First-principles data

Y3GaC [Pnma], (101) surface; DFT (r2SCAN); surface energy: 1.23 J/m2
LaIr2InN [Cmcm], (110) surface; DFT (r2SCAN); surface energy: 1.24 J/m2
Mg3Zn5Pt4O16 [P2/m], (001) surface; DFT (r2SCAN); surface energy: 1.47 J/m2
Ca6Bi2S3 [C2/m], (010) surface; r²SCAN+rVV10; surface energy: 0.64 J/m2
thallium zinc chloride (Tl3ZnCl5) [I4/mcm], (211) surface plane; r²SCAN+rVV10; surface energy: 0.29 J/m2
Ir6Pt2B8IBr2(001) surface [P-1]; DFT (r2SCAN); surface energy: 0.02 J/m2
tantalum tungsten silicide (Ta7WSi16) [I4/mmm], (105) surface plane; DFT (r2SCAN); surface energy: 2.19 J/m2
Ca2Fe6O11 [R32], (0001) surface; r²SCAN+U; surface energy: 1.13 J/m2
GdAg12Cd12Ga11Te36 [Cm], (001) surface; r²SCAN+rVV10 (remark: may be polar); surface energy: 0.42 J/m2
LiAg4Cd7In4Se15I(111) surface [P1]; DFT (r2SCAN); surface energy: 0.38 J/m2
A15 Zr3Sn(310) surface [Pm-3n]; DFT (r2SCAN); surface energy: 1.62 J/m2
copper tantalum oxide (CuTaO3) [R-3c], (10-11) surface plane; r²SCAN+U+rVV10; surface energy: 1.31 J/m2
strontium iridium oxide (Sr3IrO6) [P21/c], (001) surface plane; DFT (r2SCAN); surface energy: 1.07 J/m2
titanium zinc nitride (Ti2ZnN) [P-3m1], (0001) surface plane; DFT (r2SCAN); surface energy: 1.35 J/m2
lithium scandium zirconium nitride (Li2Sc3Zr5N9) [Pm], (001) surface plane; DFT (r2SCAN); surface energy: 0.54 J/m2
MgIn3As3Te [R3m], (02-21) surface; r²SCAN+rVV10 (remark: may be polar); surface energy: 0.76 J/m2